| formula | system | theory | remark | result |
|---|---|---|---|---|
| an O vacancy near the interface of amorphous HfO2 on amorphous Al2O3 | 0.5 Å into the amorphous Al2O3 from interface 2, at a site bonded to 2 Al + 1 Hf | r²SCAN | one site in one model; a metastable level in HSE06; a nearby site is lower; a lower state of another sort isn't counted; not converged with the cell's size; a lower structure may be missing; the same calculation in HSE06 missed its lab check | trap energy E_T − E_V for the +2/+1 transition, with respect to the a-HfO₂ valence band 2.20 eV |
| an O vacancy with added H near the interface of amorphous HfO2 on amorphous SiO2 | 0.3 Å into the amorphous HfO2 from interface 1 | r²SCAN | one site in one model; a metastable level in HSE06; the same calculation in HSE06 missed its lab check | trap energy E_T − E_V for the +1/0 transition, with respect to the a-HfO₂ valence band 3.88 eV |